Simulation summary

Calculations on the etch step (*O)2SiF2 + HF(g) + HF(g) → (*O)SiF3 + *OH + HF(g) (HF breaking the Si-O back bond, with a second HF as the proton's relay; once the site has reacted with 2 HF) on bare α-quartz SiO₂(0001), dangling bonds closed as Si–O–Si bridges (1.44 nm² surface cell) with transition-state theory on HSE06-D3(BJ)//r2SCAN+rVV10 (remark: r2SCAN+rVV10 missed its lab check on barriers) yield a log base 10 of the per-second reaction rate constant of the adsorbed species at 25 °C of -2.1, a log base 10 of the per-second reaction rate constant of the adsorbed species at 250 °C of 3.6 and a log base 10 of the per-second reaction rate constant of the adsorbed species at 600 °C of 6.6.